crystal	space group	case	method	remark	result
Al<sub>3</sub>RhS<sub>6</sub>(11-20) surface	R-3	6.0 Å film	PBEsol	-	γ<sub>surf</sub> 0.66 J m⁻²
Zr<sub>2</sub>Hf<sub>3</sub>S<sub>6</sub>Te<sub>4</sub>	Cm	isolated sheet, 2 layers	BEEF-vdW	-	electron work function 5.23 eV
SnInCu	-	(101) surface slab, about 11 Å thick ({111} on the underlying cubic axes), with Au for the outermost In	v2-sregTM	-	mean density of states in a window of roughly ±0.2 eV centred on E<sub>F</sub> 0.472 states/eV per atom
Pd<sub>2</sub>LaMgGe<sub>2</sub>	P-3m1	-	SevenNet-l3i5 (machine-learned potential)	-	C<sub>44</sub> 25.97 GPa; Poisson's ratio (Voigt–Reuss–Hill average) 0.379; polycrystalline P-wave velocity 4.050 km/s; transverse wave speed c<sub>T</sub> in a polycrystalline solid 1.789 km/s; Debye temperature from elastic constants 222.8 K
SnBa<sub>4</sub>Si<sub>2</sub>Ge<sub>9</sub>	Cm	-	HSE06	doubtful: it includes the strain energy of another functional's geometry	Ba<sub>4</sub>Sn<sub>3</sub>Ge<sub>9</sub>–Ba<sub>4</sub>Si<sub>3</sub>Ge<sub>9</sub> mixing energy (Cm endmembers as reference) 4.573 meV per atom
Ge4S2SeTe	R3m	(11-20) surface, 9.8 Å film	HSE06	-	calculated E<sub>g</sub>^dir 1.508 eV
Ti<sub>4</sub>O	Pmmm	-	PBEsol+DMFT	-	max. long-lived d moment (PM state) 0.197 μB; instantaneous d-shell moment (maximum over sites) 1.655 μB
CuBaS<sub>2</sub>	P4/mmm	-	r²SCAN	-	V/N 24.2 Å³ per atom
Co2Ni3Cu	P-3m1	-	PBEsol	-	net magnetization 0.81 μB/atom
ZnAu<sub>4</sub>LaMg<sub>2</sub>(10-10) surface	R-3m	3.9 Å film	PET-MAD-S 1.6 (machine-learned potential)	-	γ<sub>surf</sub> 1.06 J m⁻²
RhV<sub>2</sub>C(11-20) surface	R3m	8.5 Å film	MACE-MPA-0 (machine-learned potential)	-	γ<sub>surf</sub> 2.81 J m⁻²
SnTiZr<sub>2</sub>O<sub>8</sub>	C222	-	HSE06	-	V/N 13.4 Å³ per atom
In<sub>6</sub>AuCuPt<sub>4</sub>La<sub>6</sub>	P-62m	-	r²SCAN	-	mean density of states in a window of roughly ±0.4 eV centred on E<sub>F</sub> 0.563 states/eV per atom; La<sub>3</sub>Pt<sub>2</sub>CuIn<sub>3</sub>–La<sub>3</sub>Pt<sub>2</sub>AuIn<sub>3</sub> mixing energy (P-62m endmembers as reference) 1.253 meV per atom
α-strontium metasilicate	-	Ag dopant on a Sr site (site 2 of 2), 1 in 6	r2SCAN+D3(BJ)-ATM	-	net μ<sub>spin</sub> per cell 1 μB; largest local spin magnetic moment μ<sub>spin</sub> 0.497 μB
InPd<sub>2</sub>Zr(110) surface	P4/mmm	4.8 Å film	r²SCAN	-	γ<sub>surf</sub> 1.07 J m⁻²
ZrLa<sub>2</sub>SrO<sub>6</sub>	R3	-	r²SCAN	-	density ρ 5.720 g/cm^3; average nearest-neighbor distance 2.206 Å; lattice parameter a 6.034 Å; length of lattice vector c 15.26 Å; average nearest-neighbor distance around La (CN = 6) 2.458 Å